DFT results

We ran r2SCAN+rVV10 on PuSn2Sb (P4/mmm) and found that its σ_abs/V for a small spherical nanoparticle in water at λ = 400–700 nm is 13 μm²/μm³ and its σ_abs/V for a small spherical nanoparticle in water at λ = 700–1350 nm is 3.0 μm²/μm³.
We ran r2SCAN on LaAuZn3 (I4mm) and found that its σ_abs/V for a small spherical nanoparticle in water at λ = 400–700 nm is 24 μm²/μm³ and its σ_abs/V for a small spherical nanoparticle in water at λ = 700–1350 nm is 4.2 μm²/μm³.
When NiRh3Ga2 (P4/mmm, tetragonal) is calculated with r2SCAN, the σ_abs/V for a small spherical nanoparticle in water at λ = 400–700 nm is 13 μm²/μm³ and the σ_abs/V for a small spherical nanoparticle in water at λ = 700–1350 nm is 4.1 μm²/μm³.
When ordered Mg0.5Zn0.5HfRh2 (R-3m, rhombohedral) is calculated with r2SCAN, the σ_abs/V for a small spherical nanoparticle in water at λ = 400–700 nm is 18 μm²/μm³ and the σ_abs/V for a small spherical nanoparticle in water at λ = 700–1350 nm is 4.6 μm²/μm³.
When SrLaPd2Sb2 (P-3m1, trigonal) is calculated with r2SCAN+rVV10, the σ_abs/V for a small spherical nanoparticle in water at λ = 400–700 nm is 19 μm²/μm³ and the σ_abs/V for a small spherical nanoparticle in water at λ = 700–1350 nm is 7.6 μm²/μm³.
We ran r2SCAN on A15 Nb3Rh and found that its σ_abs/V for a small spherical nanoparticle in water at λ = 400–700 nm is 9.2 μm²/μm³ and its σ_abs/V for a small spherical nanoparticle in water at λ = 700–1350 nm is 2.7 μm²/μm³.
We ran r2SCAN on Sr2Au2Sn3 (Cmcm) and found that its σ_abs/V for a small spherical nanoparticle in water at λ = 400–700 nm is 15 μm²/μm³ and its σ_abs/V for a small spherical nanoparticle in water at λ = 700–1350 nm is 7.4 μm²/μm³.
When Ru2SiB2 (I4/mmm) is calculated with r2SCAN, the σ_abs/V for a small spherical nanoparticle in water at λ = 400–700 nm is 7.7 μm²/μm³ and the σ_abs/V for a small spherical nanoparticle in water at λ = 700–1350 nm is 3.7 μm²/μm³.
We ran r2SCAN on Sr2Pt4AuGe3 (P-4m2) and found that its σ_abs/V for a small spherical nanoparticle in water at λ = 400–700 nm is 24 μm²/μm³ and its σ_abs/V for a small spherical nanoparticle in water at λ = 700–1350 nm is 6.3 μm²/μm³.
When MgGa6 (P4/mmm, tetragonal) is calculated with r2SCAN, the σ_abs/V for a small spherical nanoparticle in water at λ = 400–700 nm is 4.1 μm²/μm³ and the σ_abs/V for a small spherical nanoparticle in water at λ = 700–1350 nm is 1.7 μm²/μm³.
When Hf2Pd5Pt5 (C2/m, monoclinic) is calculated with r2SCAN, the σ_abs/V for a small spherical nanoparticle in water at λ = 400–700 nm is 12 μm²/μm³ and the σ_abs/V for a small spherical nanoparticle in water at λ = 700–1350 nm is 4.1 μm²/μm³.
When LaRuGa2 (Pnma) is calculated with r2SCAN, the σ_abs/V for a small spherical nanoparticle in water at λ = 400–700 nm is 11 μm²/μm³ and the σ_abs/V for a small spherical nanoparticle in water at λ = 700–1350 nm is 3.8 μm²/μm³.
When copper diselenide (CuSe2) (C2/m, monoclinic) is calculated with r2SCAN, the σ_abs/V for a small spherical nanoparticle in water at λ = 400–700 nm is 20 μm²/μm³ and the σ_abs/V for a small spherical nanoparticle in water at λ = 700–1350 nm is 13 μm²/μm³.
When Y3Mg3Ni2 (C2/m) is calculated with r2SCAN, the σ_abs/V for a small spherical nanoparticle in water at λ = 400–700 nm is 20 μm²/μm³ and the σ_abs/V for a small spherical nanoparticle in water at λ = 700–1350 nm is 7.1 μm²/μm³.
When YZnSn2 (P4/nmm, tetragonal) is calculated with r2SCAN, the σ_abs/V for a small spherical nanoparticle in water at λ = 400–700 nm is 11 μm²/μm³ and the σ_abs/V for a small spherical nanoparticle in water at λ = 700–1350 nm is 6.2 μm²/μm³.
When TaW5Mo6 (Immm) is calculated with r2SCAN, the σ_abs/V for a small spherical nanoparticle in water at λ = 400–700 nm is 10 μm²/μm³ and the σ_abs/V for a small spherical nanoparticle in water at λ = 700–1350 nm is 4.2 μm²/μm³.
We ran r2SCAN on Ti4Ru5Zn (P4/mmm, tetragonal) and found that its σ_abs/V for a small spherical nanoparticle in water at λ = 400–700 nm is 6.7 μm²/μm³ and its σ_abs/V for a small spherical nanoparticle in water at λ = 700–1350 nm is 3.8 μm²/μm³.
We ran r2SCAN on Ru4CuGa5 (P4/mmm) and found that its σ_abs/V for a small spherical nanoparticle in water at λ = 400–700 nm is 16 μm²/μm³ and its σ_abs/V for a small spherical nanoparticle in water at λ = 700–1350 nm is 9.1 μm²/μm³.
When 9R Li (R-3m) is calculated with r2SCAN, the σ_abs/V for a small spherical nanoparticle in water at λ = 400–700 nm is 90 μm²/μm³ and the σ_abs/V for a small spherical nanoparticle in water at λ = 700–1350 nm is 1.5 μm²/μm³.
We ran r2SCAN on MgPdCuGa (F-43m, cubic) and found that its σ_abs/V for a small spherical nanoparticle in water at λ = 400–700 nm is 29 μm²/μm³ and its σ_abs/V for a small spherical nanoparticle in water at λ = 700–1350 nm is 0.94 μm²/μm³.
We ran r2SCAN on TaNb2Rh (Ama2) and found that its σ_abs/V for a small spherical nanoparticle in water at λ = 400–700 nm is 9.2 μm²/μm³ and its σ_abs/V for a small spherical nanoparticle in water at λ = 700–1350 nm is 2.7 μm²/μm³.
We ran r2SCAN on Ti4Fe5Zn (P4/mmm, tetragonal) and found that its σ_abs/V for a small spherical nanoparticle in water at λ = 400–700 nm is 13 μm²/μm³ and its σ_abs/V for a small spherical nanoparticle in water at λ = 700–1350 nm is 6.5 μm²/μm³.
When Heusler Co2TiAl is calculated with r2SCAN, the σ_abs/V for a small spherical nanoparticle in water at λ = 400–700 nm is 7.8 μm²/μm³ and the σ_abs/V for a small spherical nanoparticle in water at λ = 700–1350 nm is 4.9 μm²/μm³.
We ran r2SCAN on Y3Pt2Zn3 (P-62m) and found that its σ_abs/V for a small spherical nanoparticle in water at λ = 400–700 nm is 22 μm²/μm³ and its σ_abs/V for a small spherical nanoparticle in water at λ = 700–1350 nm is 4.9 μm²/μm³.
We ran r2SCAN on ScMg2Rh (P4mm, tetragonal) and found that its σ_abs/V for a small spherical nanoparticle in water at λ = 400–700 nm is 19 μm²/μm³ and its σ_abs/V for a small spherical nanoparticle in water at λ = 700–1350 nm is 6.4 μm²/μm³.
When LaCuH4 (P21/m, monoclinic) is calculated with r2SCAN, the σ_abs/V for a small spherical nanoparticle in water at λ = 400–700 nm is 20 μm²/μm³ and the σ_abs/V for a small spherical nanoparticle in water at λ = 700–1350 nm is 4.9 μm²/μm³.
We ran r2SCAN on MgAu3 (I4/mmm, tetragonal) and found that its σ_abs/V for a small spherical nanoparticle in water at λ = 400–700 nm is 24 μm²/μm³ and its σ_abs/V for a small spherical nanoparticle in water at λ = 700–1350 nm is 1.9 μm²/μm³.
When ZrTa3C4 (Pm-3m) is calculated with r2SCAN, the σ_abs/V for a small spherical nanoparticle in water at λ = 400–700 nm is 25 μm²/μm³ and the σ_abs/V for a small spherical nanoparticle in water at λ = 700–1350 nm is 5.7 μm²/μm³.
When BaYMg2Au4 (R-3m, rhombohedral) is calculated with r2SCAN, the σ_abs/V for a small spherical nanoparticle in water at λ = 400–700 nm is 33 μm²/μm³ and the σ_abs/V for a small spherical nanoparticle in water at λ = 700–1350 nm is 5.6 μm²/μm³.
We ran r2SCAN on ScZr2Ga9 (P4/mmm, tetragonal) and found that its σ_abs/V for a small spherical nanoparticle in water at λ = 400–700 nm is 12 μm²/μm³ and its σ_abs/V for a small spherical nanoparticle in water at λ = 700–1350 nm is 4.5 μm²/μm³.
When Ca2Pd3Sn2 (C2/m, monoclinic) is calculated with r2SCAN, the σ_abs/V for a small spherical nanoparticle in water at λ = 400–700 nm is 23 μm²/μm³ and the σ_abs/V for a small spherical nanoparticle in water at λ = 700–1350 nm is 6.2 μm²/μm³.
When MoFeCo6 (P4/mmm, tetragonal) is calculated with r2SCAN, the σ_abs/V for a small spherical nanoparticle in water at λ = 400–700 nm is 8.8 μm²/μm³ and the σ_abs/V for a small spherical nanoparticle in water at λ = 700–1350 nm is 2.4 μm²/μm³.